{"compound": "a free-standing (-111) film of 6 cation layers cut from monoclinic (P21/c) HfO2", "system": "bare, doped with 2 In for Hf and 1 O vacancy per 44 Å² cell, dopants in the second cation layer", "method": "r²SCAN+rVV10", "remark": "this method missed its lab check", "segregation energy from the film's middle (negative if favorable) [eV per In]": -0.085}